{"compound": "Tb2PbTe", "space_group": "I4_1/amd, #141", "method": "r2SCAN meta-GGA", "mass density [g/cc]": 8.90, "ΔE vs. competing phases [meV per atom]": -28, "density of states at the Fermi level [per eV per atom]": 0.15}
{"compound": "cubic double perovskite Ba2ZnWO6", "method": "r2SCAN meta-GGA", "mass density [g/cc]": 7.66, "ΔE vs. competing phases [meV per atom]": -18, "cohesive energy [eV per atom]": 5.74}
{"compound": "MgHgZn2Se4", "space_group": "I-42m, #121", "method": "r²SCAN+rVV10", "mass density [g/cc]": 5.62, "ΔE vs. competing phases [meV per atom]": 28, "cohesive energy [eV per atom]": 2.90}
{"compound": "La2NiS", "space_group": "C2/m, #12", "method": "r²SCAN+rVV10", "mass density [g/cc]": 6.02, "cohesive energy [eV per atom]": 5.33, "density of states at the Fermi level [per eV per atom]": 0.541}
{"compound": "CaRe2O8", "space_group": "P-3m1, #164", "method": "r²SCAN+rVV10", "mass density [g/cc]": 5.27, "ΔE vs. competing phases [meV per atom]": -134, "cohesive energy [eV per atom]": 5.83, "experimental value": "CaRe2O8 (phase not stated): density = 4.94 g/cm³"}
{"compound": "Sc2BiSe", "space_group": "R-3m, #166", "method": "r²SCAN+rVV10", "mass density [g/cc]": 6.75, "ΔE vs. competing phases [meV per atom]": 50, "cohesive energy [eV per atom]": 4.73, "density of states at the Fermi level [per eV per atom]": 0.51}
{"compound": "NdMnIrSi2", "space_group": "I-4m2, #119", "method": "r2SCAN meta-GGA", "mass density [g/cc]": 8.70, "ΔE vs. competing phases [meV per atom]": -43, "density of states at the Fermi level [per eV per atom]": 0.31}
{"compound": "ordered GaSe0.5S0.5", "space_group": "P-3m1, #164", "method": "r²SCAN+rVV10", "mass density [g/cc]": 4.50, "ΔE vs. competing phases [meV per atom]": 11, "cohesive energy [eV per atom]": 3.66}